Calculated properties

PBEsol gives ordered Sn₀.₅Ge₂.₅N₄ (No. 6) (-1.2% biaxial strain in the (001) plane) a maximum first-shell bond length around nitrogen of 2.033 Å and an ε_zz (z normal to the (001) plane) of 0.832 %.
r²SCAN gives InAl2N3 (Cmc21) (-1% biaxial strain in the (001) plane) a maximum first-shell bond length around nitrogen of 1.898 Å and an ε_zz (z normal to the (001) plane) of 0.595 %.
r2SCAN+D3(BJ) predicts that AlGaBN₃ (No. 8) (at 8 GPa) has a maximum first-shell bond length around nitrogen of 1.832 Å and a relative volume change of -3.825 %.
PBE+D3(BJ) predicts that B₈N₆PAs (No. 25) has a maximum first-shell bond length around nitrogen of 1.599 Å.
r²SCAN gives ScAl3N4 (Cm) (+2% biaxial strain in the (100) plane) a maximum first-shell bond length around nitrogen of 2.146 Å and an ε_zz (z normal to the (100) plane) of -2.095 %.
PBEsol predicts that AlGaB₂N₄ (No. 8) (-1.2% biaxial strain in the (001) plane) has a maximum first-shell bond length around nitrogen of 1.841 Å and an ε_zz (z normal to the (001) plane) of 0.628 %.
PBE predicts that GeSi₂N₄ (No. 11) (+0.5% uniaxial strain along [001]) has a maximum first-shell bond length around nitrogen of 1.865 Å and a mean transverse normal strain of -0.140 %.
PBE predicts that CrTiHf₂N₄ (No. 10) (+1.5% biaxial strain in the (100) plane) has a maximum first-shell bond length around nitrogen of 2.244 Å and an ε_zz (z normal to the (100) plane) of -1.111 %.
PBEsol gives GeSiN₂O (No. 8) (+2% biaxial strain in the (001) plane) a maximum first-shell bond length around nitrogen of 1.841 Å and an ε_zz (z normal to the (001) plane) of -0.598 %.
r²SCAN gives Ti₆CN₅ (No. 10) (-3% uniaxial strain along [010]) a maximum first-shell bond length around nitrogen of 2.166 Å and a mean transverse normal strain of 0.721 %.
r²SCAN predicts that NbTaZr₂N₄ (No. 25) (+2% biaxial strain in the (001) plane) has a maximum first-shell bond length around nitrogen of 2.316 Å and an ε_zz (z normal to the (001) plane) of -1.129 %.
PBEsol predicts that Ga3AlN4 (Cm) (+2.4% uniaxial strain along [001]) has a maximum first-shell bond length around nitrogen of 1.973 Å and a mean transverse normal strain of -0.565 %.
PBEsol predicts that La₅N₄Sb (No. 12) (-1% biaxial strain in the (010) plane) has a maximum first-shell bond length around nitrogen of 2.708 Å and an ε_zz (z normal to the (010) plane) of 0.810 %.
PBE predicts that VNbN₂ (No. 25) (+0.8% biaxial strain in the (001) plane) has a maximum first-shell bond length around nitrogen of 2.195 Å and an ε_zz (z normal to the (001) plane) of -0.420 %.
PBEsol predicts that Si3Ge3N8 (Pm) (-0.75% biaxial strain in the (001) plane) has a maximum first-shell bond length around nitrogen of 1.853 Å and an ε_zz (z normal to the (001) plane) of 0.576 %.
PBEsol gives Cu₂SrN₂ (No. 10) (-0.75% biaxial strain in the (010) plane) a maximum first-shell bond length around nitrogen of 2.025 Å and an ε_zz (z normal to the (010) plane) of 0.428 %.